Calculated properties

r2SCAN+rVV10 gives the band of the antisymmetric Si-H stretch of SiH3 bonded to Si (one mode per cell) at the reacting site after the step Si2H6(g) → Si2H5* + H* (at two bonded surface atoms (bare Si and bare Si)) on otherwise hydrogen-terminated Si(110) surface (1.3 nm² cell) (remark: the product may have lower forms) a harmonic frequency of 2226 1/cm, a Morse-corrected vibrational frequency of 2148 1/cm and a harmonic wavenumber ν̃ of the deuterated analogue (D instead of H) of 1608 1/cm.